Simulation summary

According to rev-vdW-DF2, the elementary step Al(C2H5)3F* → Al(C2H5)3* + F* on D0₂₃-type ZrAl3(110) with Al termination (remark: further bonds break past the saddle) has a Al-F distance in the transition state (breaking bond) of 3.18 Å, a magnitude of the transition state's imaginary frequency (rigid slab) of 40 cm-1, a net Bader charge on the adsorbate in the transition state of -1.06 e and a zero-point correction to the forward barrier of -0.03 eV.